1. LaRh2Si in Cmcm: r2SCAN cell volume per atom 18.8 A^3/atom
2. HoScO2Cl2 in P21/m: r2SCAN+rVV10 cell volume per atom 19.1 A^3/atom
3. MgMn2Ni4Al in P4/mmm: r2SCAN magnetization M 1.25 μB/atom
4. BaPd3Pb2 in Pmmn: r2SCAN heat of formation -0.48 eV per atom